HSE06 hybrid DFT run on O vacancy near the interface of SiO2 on Si0.5Ge0.5(001) at the in-plane lattice constant of Si, d = 5.6 Å from interface 2 into a-SiO2, local coordination 2 × Si (remark: one site in one model) finished: total spin magnetic moment (q = 0) = 0.00 μB, closest Si–Si distance across the vacancy at charge 0 = 2.47 Å
CCSD(T) with measured sublimation enthalpies and rev-vdW-DF2's formation energy of the solid run on reaction Ni(Me-amd)2(g) + 3 SiH2Cl2(g) → NiSi(s) + 2 CH3NC(CH3)NCH2(g) + 2 SiHCl3(g) + 3 H2(g), Me-amd: N,N'-dimethylacetamidinate finished: ΔH_r at 298 K = 0.47 eV